- O-deficient site (V_O) with 2 H added, close to the a-HfO2/a-Al2O3 interface, d_int = 0.1 Å (in a-Al2O3, from interface #1): hybrid DFT (HSE06) (remark: one site in one model; a lower structure may be missing; the passivant doesn't stay bonded at the defect; includes a wider rearrangement of the stack; not checked against measurements) binding energy (positive if bound) relative to 2 separate atoms of interstitial H 4.6 Å into the amorphous Al2O3 (Fermi level at the VBM of amorphous HfO2) 0.45 eV